First-principles data

crystal & system & theory & remark & Pb–Te nearest-neighbour bond length for charge +1 [Å] & off-centre displacement of the Pb atom at charge +1 [Å] & Pb–Te nearest-neighbour bond length for charge 0 [Å] & off-centre displacement of the Pb atom at charge 0 [Å] & Pb–Te nearest-neighbour bond length for charge -1 [Å] & off-centre displacement of the Pb atom at charge -1 [Å] \\
\hline
alpha-molybdenum ditelluride & Pb incorporated on the Mo sublattice (Pb_Mo) & DD-RSH-CAM & this charge state isn't settled & 2.94 & 0.11 & 2.92 & 0.14 & 2.92 & 0.18 \\